Computed values

| formula | case | functional | remark | CBM depth below vacuum [eV] |
|---|---|---|---|---|
| MoW2Te6 | two-dimensional crystal | LDA+SOC | - | 3.86 |
| Bi2Se3 | sheet | r2SCAN | - | 5.03 |
| GeAs2STe3 | two-dimensional crystal | LDA | doubtful | 4.88 |
| SnGeSe2 | two-dimensional crystal, +3% biaxial strain in its plane | r²SCAN+rVV10 | - | 3.86 |
| WSSe | two-dimensional crystal | PBE | doubtful | 3.24 |
| WMoTe4 | sheet | revTPSS | - | 3.62 |
| InGaSe2 | sheet, +0.8% uniaxial strain in its plane, at right angles to a shortest lattice vector | LDA | doubtful | 4.85 |
| SbAsSe2Te | two-dimensional crystal | r2SCAN | doubtful | 4.78 |
| Bi2S3 | two-dimensional crystal, +1.2% biaxial strain in its plane | PBE+D3 | - | 5.40 |
| PbSnO2 | two-dimensional crystal | LDA | - | 2.50 |
| WMoO6 | two-dimensional crystal, +0.5% uniaxial strain along a shortest lattice vector | HSE06 | doubtful | 6.80 |
| HfSTe | two-dimensional crystal | revPBE | - | 5.06 |